DFT results

HSE06 run on triclinic SrAs₂S₄ [P1] finished: calculated electronic band gap = 2.26 eV
rVV10 run on monoclinic MoReS₃Se [P2/m], atomically thin sheet, 3 monolayers finished: energy of cleavage = 0.53 J m⁻²
HSE06 run on orthorhombic Ta₂WMo₂ [Fmm2], (010) slab, 9.1 Å thick finished: work function φ = 4.80 eV
LDA run on Pt5Pd [P4/mmm] finished: calculated electronic band gap = 0.00 eV